DFT results

Calculations on the aqueous oxidation of the Si-Si bond of SiH(SiH3)(OH)-SiH3 (a cluster model of silicon) by peracetic acid (3 further explicit waters, etchant at 1 mol/L, multistep oxidation) with ωB97M-V/SMD//B3LYP-D4 (remark: this method missed its lab check) yield a gas-phase electronic term ΔE‡_gas of the Gibbs energy of activation at 25 °C of 18.2 kJ/mol, a solvation contribution to the Gibbs free energy of activation (implicit solvent, 25 °C) of 4.5 kJ/mol, a ΔZPE‡ at 25 °C of 4.4 kJ/mol, a thermal enthalpy component of the free energy barrier at 25 °C of -2.7 kJ/mol and a −TΔS contribution to ΔG‡ at 25 °C of 60.0 kJ/mol.
With ωB97M-V/SMD//B3LYP-D4, we obtain for Si–O bond cleavage by aqueous HF2⁻ in the low-k organosilicate cluster model Si(CH3)(OH)2-OH (3 further explicit waters, etchant at 1 mol/L, associative path) (remark: this method missed its lab check) a gas-phase electronic term ΔE‡_gas of the Gibbs energy of activation at 25 °C of -68.3 kJ/mol, a solvation contribution to the Gibbs free energy of activation (implicit solvent, 25 °C) of 66.0 kJ/mol, a ΔZPE‡ at 25 °C of 11.0 kJ/mol, a thermal enthalpy component of the free energy barrier at 25 °C of -2.8 kJ/mol and a −TΔS contribution to ΔG‡ at 25 °C of 57.7 kJ/mol.
Calculations on silicon–carbon bond scission by the HF2⁻ ion in water for SiC or SiCO modeled as the cluster Si(CH2SiH3)2(OH)-CH2SiH3 (3 further explicit waters, etchant at 1 mol/L, associative path) with ωB97M-V/SMD//B3LYP-D4 (remark: this method missed its lab check) yield a gas-phase electronic term ΔE‡_gas of the Gibbs energy of activation at 25 °C of -4.2 kJ/mol, a solvation contribution to the Gibbs free energy of activation (implicit solvent, 25 °C) of 103.5 kJ/mol, a ΔZPE‡ at 25 °C of 3.8 kJ/mol, a thermal enthalpy component of the free energy barrier at 25 °C of 0.6 kJ/mol and a −TΔS contribution to ΔG‡ at 25 °C of 51.1 kJ/mol.
Calculations on GeF3-H oxidation at the Ge-H bond (oxidant: HO2⁻, solvent: water) (3 further explicit waters, etchant at 1 mol/L, multistep oxidation) with ωB97M-V/SMD//B3LYP-D4 (remark: this method missed its lab check; probably too high, as this functional overestimates saddles with a long O-O bond; ωB97M-V's barriers for Ge and SiGe are far above those from measured etch rates) yield a gas-phase electronic term ΔE‡_gas of the Gibbs energy of activation at 25 °C of 157.4 kJ/mol, a solvation contribution to the Gibbs free energy of activation (implicit solvent, 25 °C) of -46.0 kJ/mol, a ΔZPE‡ at 25 °C of -5.2 kJ/mol, a thermal enthalpy component of the free energy barrier at 25 °C of -4.0 kJ/mol and a −TΔS contribution to ΔG‡ at 25 °C of 10.6 kJ/mol.
With ωB97M-V/SMD//B3LYP-D4, we obtain for Si–O bond cleavage by aqueous HF2⁻ in the low-k organosilicate cluster model Si(CH3)(OH)2-OSiH3 (3 further explicit waters, etchant at 1 mol/L, associative path) (remark: this method missed its lab check) a gas-phase electronic term ΔE‡_gas of the Gibbs energy of activation at 25 °C of -74.1 kJ/mol, a solvation contribution to the Gibbs free energy of activation (implicit solvent, 25 °C) of 68.1 kJ/mol, a ΔZPE‡ at 25 °C of 9.0 kJ/mol, a thermal enthalpy component of the free energy barrier at 25 °C of -2.5 kJ/mol and a −TΔS contribution to ΔG‡ at 25 °C of 57.2 kJ/mol.
Calculations on the wet-etch step in which H3PO4 in water breaks the Si-Ge bond of the SiGe cluster model SiH2(GeH3)-GeH3 (3 further explicit waters, etchant at 1 mol/L, direct path with no adduct) with ωB97M-V/SMD//B3LYP-D4 (remark: this method missed its lab check; ωB97M-V's barriers for Ge and SiGe are far above those from measured etch rates) yield a gas-phase electronic term ΔE‡_gas of the Gibbs energy of activation at 25 °C of 71.5 kJ/mol, a solvation contribution to the Gibbs free energy of activation (implicit solvent, 25 °C) of -13.6 kJ/mol, a ΔZPE‡ at 25 °C of 1.6 kJ/mol, a thermal enthalpy component of the free energy barrier at 25 °C of -0.9 kJ/mol and a −TΔS contribution to ΔG‡ at 25 °C of 55.7 kJ/mol.
Calculations on the aqueous oxidation of the Si-Si bond of Si(SiH3)F2-SiH3 (a cluster model of silicon) by H2O2 (3 further explicit waters, etchant at 1 mol/L, multistep oxidation) with ωB97M-V/SMD//B3LYP-D4 (remark: this method missed its lab check) yield a gas-phase electronic term ΔE‡_gas of the Gibbs energy of activation at 25 °C of -27.8 kJ/mol, a solvation contribution to the Gibbs free energy of activation (implicit solvent, 25 °C) of 32.8 kJ/mol, a ΔZPE‡ at 25 °C of 2.6 kJ/mol, a thermal enthalpy component of the free energy barrier at 25 °C of -2.6 kJ/mol and a −TΔS contribution to ΔG‡ at 25 °C of 59.1 kJ/mol.
Calculations on the aqueous oxidation of the Si-Si bond of SiF-Si across the dimer of a nine-atom cage cut from Si(100) and capped with H (a cluster model of silicon) by H2O2 (3 further explicit waters, etchant at 1 mol/L, multistep oxidation) with ωB97M-V/SMD//B3LYP-D4 (remark: this method missed its lab check) yield a gas-phase electronic term ΔE‡_gas of the Gibbs energy of activation at 25 °C of 4.4 kJ/mol, a solvation contribution to the Gibbs free energy of activation (implicit solvent, 25 °C) of 23.9 kJ/mol, a ΔZPE‡ at 25 °C of 1.0 kJ/mol, a thermal enthalpy component of the free energy barrier at 25 °C of -1.6 kJ/mol and a −TΔS contribution to ΔG‡ at 25 °C of 58.1 kJ/mol.
With ωB97M-V/SMD//B3LYP-D4, we obtain for acid-promoted hydrolysis of the Si–C linkage in Si(OH)3–CH2CH2SiH3 (model compound for SiC or SiCO) with aqueous H3O⁺ (3 further explicit waters, etchant at 1 mol/L, dissociative path) (remark: this method missed its lab check; probably too high, as the hydronium must stay beside the bond) a gas-phase electronic term ΔE‡_gas of the Gibbs energy of activation at 25 °C of 116.4 kJ/mol, a solvation contribution to the Gibbs free energy of activation (implicit solvent, 25 °C) of 24.5 kJ/mol, a ΔZPE‡ at 25 °C of -5.0 kJ/mol, a thermal enthalpy component of the free energy barrier at 25 °C of 0.1 kJ/mol and a −TΔS contribution to ΔG‡ at 25 °C of 52.9 kJ/mol.
With ωB97M-V/SMD//B3LYP-D4, we obtain for the aqueous cleavage of the In-O bond of In(OH)2(H2O)-OGa(OH)2(H2O) (a cluster model of an oxide of In, Ga, Zn or Sn, such as IGZO or ITO) by HCl (3 further explicit waters, etchant at 1 mol/L, its parts already together, a path on which the metal first binds the new group) (remark: this method missed its lab check; the metal has fewer neighbors than in many solids, so may react far more easily than its film; the metal may hold too few waters; ωB97M-V's barriers on metals are below measured ones; forms with a further bridge, which can be much lower, were left out) a gas-phase electronic term ΔE‡_gas of the Gibbs energy of activation at 25 °C of 19.4 kJ/mol, a solvation contribution to the Gibbs free energy of activation (implicit solvent, 25 °C) of 12.8 kJ/mol, a ΔZPE‡ at 25 °C of 2.0 kJ/mol, a thermal enthalpy component of the free energy barrier at 25 °C of -4.0 kJ/mol and a −TΔS contribution to ΔG‡ at 25 °C of 8.4 kJ/mol.
Calculations on the aqueous cleavage of the Sn-O bond of Sn(OH)3-OSn(OH)2CH3 (a cluster model of a tin-oxo resist) by H2O2 (keeping its O-O bond) (3 further explicit waters, etchant at 1 mol/L, a path on which the metal first binds the new group) with ωB97M-V/SMD//B3LYP-D4 (remark: this method missed its lab check; rough, as its top isn't a saddle; the metal has fewer neighbors than in many solids, so may react far more easily than its film; the metal may hold too few waters; ωB97M-V's barriers on metals are below measured ones; forms with a further bridge, which can be much lower, were left out) yield a gas-phase electronic term ΔE‡_gas of the Gibbs energy of activation at 25 °C of 26.8 kJ/mol, a solvation contribution to the Gibbs free energy of activation (implicit solvent, 25 °C) of 18.9 kJ/mol, a ΔZPE‡ at 25 °C of 4.3 kJ/mol, a thermal enthalpy component of the free energy barrier at 25 °C of -4.4 kJ/mol and a −TΔS contribution to ΔG‡ at 25 °C of 8.7 kJ/mol.
With ωB97M-V/SMD//B3LYP-D4, we obtain for Zr–O bond cleavage by HF in the zirconium silicate cluster model Zr(OH)3-OSi(OH)3 in aqueous solution (3 further explicit waters, etchant at 1 mol/L, a path on which the metal first binds the new group) (remark: this method missed its lab check; the metal has fewer neighbors than in many solids, so may react far more easily than its film; the metal may hold too few waters; ωB97M-V's barriers on metals are below measured ones; forms with a further bridge, which can be much lower, were left out) a gas-phase electronic term ΔE‡_gas of the Gibbs energy of activation at 25 °C of 73.9 kJ/mol, a solvation contribution to the Gibbs free energy of activation (implicit solvent, 25 °C) of -18.6 kJ/mol, a ΔZPE‡ at 25 °C of -2.1 kJ/mol, a thermal enthalpy component of the free energy barrier at 25 °C of -3.2 kJ/mol and a −TΔS contribution to ΔG‡ at 25 °C of 6.3 kJ/mol.